First-principles data

With HSE12s, we obtain for the (100) surface of MnAuZn2 [I-4m2] (6.0 Å film) a work function of 4.2 eV. Calculations on the (1 1 0) surface plane of NiAl5 [P4/mmm, #123] (slab thickness = 9.9 Å) with r2SCAN+rVV10 yield a work function of 4.4 eV.